Computed values

Task: estimate the DFT-r2SCAN result for triclinic HgZn2CdS3Se (P1) (remark: doubtful: it includes the strain energy of another functional's geometry).
Answer: energy of mixing ΔE_mix (reference states: CdZn3S3Se and CdHg3S3Se, both in space group Cm) 10.70 meV/atom